Computed values

According to r²SCAN+rVV10//rev-vdW-DF2, the reaction H2* → 2 H* on Mo(110) precovered with 2.3 PhEt per nm² (1.75 nm² cell, PhEt: ethylbenzene) (remark: the same calculation in rev-vdW-DF2 missed its lab check on clean surfaces' barriers) has a reverse activation barrier from the separately adsorbed products of 1.15 eV and an energy of the transition state relative to the gas-phase reactant of -0.42 eV.